First-principles data

CaCu3Sn4O12 (#204)
functional: r²SCAN+U
lowest optical phonon frequency: 88 cm⁻¹